Computed values

Li-Y co-doped wurtzite ZnO with 16.7% Li and 16.7% Y on the cation sites, unstressed, disorder represented by a single Zn$_{32}$Li$_{8}$Y$_{8}$O$_{48}$ quasirandom cell
functional: r²SCAN+rVV10
remark: this method missed its lab check
ε$_{∞}$ perpendicular to c: 3.93
ε$_{∞}$ parallel to c: 3.97

β-Si$_{3}$N$_{4}$, interstitial magnesium atom ($\mathrm{Mg_{i}}$), defects of charge +2 at 1×10²⁰ cm⁻³, no scattering by free electrons or holes, mean over crystal directions
functional: HSE06 (partly with r²SCAN force constants) + T-matrix and Boltzmann transport
remark: the same calculation in r2SCAN missed its lab check on dopants that give free carriers; the defect's scattering is probably a little low; this method makes the pure crystal's conductivity far too high; a defect's relative effect may be much too large; rough, as an atom is too loosely held to be harmonic
relative decrease in lattice thermal conductivity κ$_{L}$ at 300 K: 29 %

gas-phase dissociation 1-C4F8 → CF2CFCF2 + CF3, parent molecule: octafluoro-1-butene
functional: PBE0-D3(BJ)//ωB97X-D3(BJ)
remark: not checked against measurements
bond strength (BDE, 0 K): 3.37 eV

a parallel bilayer of SnSe2 on ZrSe2 sliding from AbC AbC to AbC BcA stacking, sites lettered from the bottom, anions in capitals, strained to a common lattice
functional: HSE06-D3(BJ) on r²SCAN+rVV10 geometries
remark: not checked against measurements
change in electrostatic potential difference across the slab (vacuum above minus vacuum below): -43.7 mV
2D ferroelectric polarization (half the magnitude of the out-of-plane dipole change per area on switching): 0.193 pC/m

reduced-density amorphous InGaZnO$_{4}$ (ρ = 5.24 g cm⁻³), Ga atom (with a share of the trapped electrons; neighbours O at 1.87, 1.88 and 1.92 Å; nearest metal Ga at 2.57 Å; 1.5 Å from the defect) at an O vacancy (charge 0; the missing O was bonded to 2 Ga and 2 Zn; nearest metals Ga at 1.5 Å, Ga at 1.6 Å, Zn at 2.5 Å, Zn at 3.3 Å and Zn at 3.6 Å)
functional: DFT (r2SCAN)
remark: such values missed their lab check; a learned potential made the glass
nuclear quadrupole coupling constant C_Q of ⁷¹Ga: 20.8 MHz
quadrupolar asymmetry parameter η$_{Q}$: 0.67

substrate-free 1L 2H-MoSe$_{2}$ with one Si adatom
functional: dielectric-dependent range-separated hybrid r²SCAN
remark: the defect holds the carrier little better than the perfect sheet does; the same atoms are lower as another defect; such values missed their lab check
(0/1-) level relative to the valence band maximum: 2.46 eV
(0/1-) level's depth below the conduction band minimum: -0.02 eV
(0/-1) charge transition level relative to the vacuum level: -3.53 eV

isolated slab of 6 cation layers cut parallel to the ($\bar{2}$01) plane of β-Ga$_{2}$O$_{3}$ (space group C2/m), planes indexed in a 12.2 × 3.0 × 5.8 Å lattice, (2×1) surface mesh, loading of 1 H$_{2}$O/45 Å² on each face
functional: r²SCAN+rVV10
remark: not checked against measurements
avg. bond length of surface O (CN = 3): 1.89 angstrom
average q$_{Bader}$ of surface O bound to 3 cations: -1.28 e
mean cation–OH bond distance for 1-fold coordinated OH at the surface: 1.79 angstrom
net Bader charge averaged over surface OH units each bonded to 1 metal ion: -0.64 e
mean d(M–OH) for surface OH bonded to 3 cations: 2.07 angstrom
average q$_{Bader}$ of surface OH bound to 3 cations: -0.64 e

amorphous oxide with a metal composition of In:Ga:Zn = 1:3:2, O atom (bonded to 1 In and 2 Ga; 3.87 Å from the defect) at an O vacancy holding two H (charge +2; as one H on metal and a hydroxyl; the missing O was bonded to 1 In, 1 Ga and 2 Zn; nearest metals Ga at 1.7 Å, Zn at 2.1 Å, Zn at 2.3 Å, In at 2.8 Å and Ga at 3.5 Å)
functional: DFT (r2SCAN)
remark: not checked against measurements; a learned potential made the glass; without the cell's charged background, about 0.2 eV higher per unit of positive charge; with the core hole its sign may differ
O 1s XPS binding energy shift (initial-state approximation) referenced to the mean of all O sites in the defect-free film: 0.17 eV
ΔE$_{B}$(O 1s, initial state) with respect to the same site in the defect-free cell: 0.24 eV